DFT results

With r²SCAN+rVV10, we obtain for ScAsTe [P4/nmm] a formation energy of -1.12 eV per atom.